Calculations on CaO₆PbSnZr [#216] with DFT (PBEsol) (remark: doubtful) yield a mean distance from the Zr site to its 6 nearest neighbours of 2.051 Å.
Calculations on HfO₈Zr₃ [#12] with DFT (PBEsol) yield a mean distance from the Zr site to its 6 nearest neighbours of 2.093 Å.
With DFT (PBEsol), we obtain for O₈TiV₂Zr [#8] a mean distance from the Zr site to its 6 nearest neighbours of 2.066 Å.
Calculations on S₄SnZr [#10] with r2SCAN+rVV10 yield a mean distance from the Zr site to its 6 nearest neighbours of 2.579 Å.
With PBE+D3(BJ), we obtain for Se₆SnTiZr [#8] a mean distance from the Zr site to its 6 nearest neighbours of 2.683 Å.
Calculations on Hf₂S₇SeZr₂ [#8] with r2SCAN meta-GGA yield a mean distance from the Zr site to its 6 nearest neighbours of 2.582 Å.
With DFT (PBE), we obtain for HfN₄Ti₂Zr [#10] a mean distance from the Zr site to its 6 nearest neighbours of 2.255 Å.
With DFT (PBEsol), we obtain for GeO₈Zr₃ [#12] a mean distance from the Zr site to its 6 nearest neighbours of 2.091 Å.
With PBE+D3(BJ), we obtain for Zr4Se3S5 [Cm] a mean distance from the Zr site to its 6 nearest neighbours of 2.605 Å.
Calculations on HfMg₄O₈Zr [#12] with r2SCAN meta-GGA yield a mean distance from the Zr site to its 6 nearest neighbours of 2.100 Å.